Computed values

Compound	Symmetry	Method	ωp [eV]	√⟨v_F²⟩ [×10⁵ m/s]	Figure of merit ρ0λ [×10⁻¹⁶ Ω m²]	Lowest free-carrier plasma energy [eV]	Largest principal value of ωp [eV]	Resistivity–mean free path product along the best axis [×10⁻¹⁶ Ω m²]
TiCrGe	#139	r2SCAN meta-GGA	3.13	3.32	17.5	2.53	3.39	15.0
Zr2Ni3	#64	r2SCAN meta-GGA	3.21	2.46	12.5	2.69	3.86	9.36
La2PtSi3	#69	r2SCAN meta-GGA	2.76	3.12	22.4	2.56	2.96	21.3
CoNi8Cu2	C2/m	r2SCAN meta-GGA	5.61	3.83	9.23	5.53	5.77	8.85